DFT results

BLYP predicts that CdZn2S3 [R3m] (remark: doubtful: it includes the strain energy of another functional's geometry) has a formation energy of -0.8 eV per atom.